{"compound": "Ba5Ru9O28", "space_group": "P1", "method": "DFT (r2SCAN)", "K0 [GPa]": 89}
{"compound": "Hg₂CdTe₂S", "space_group": "Cmc2₁, No. 36", "method": "hybrid DFT (HSE06)", "calculated electronic band gap [eV]": 0.7}
{"compound": "Cu3Cd2Zn2GaAl2Te8Se2", "space_group": "C2", "method": "DFT (r2SCAN)", "formation energy per atom [eV per atom]": -0.5}
{"compound": "Cu₂ZnSnSeS₃", "space_group": "P1, No. 1", "method": "DFT (r2SCAN)", "shear modulus G [GPa]": 31, "Young's modulus (Y) [GPa]": 81}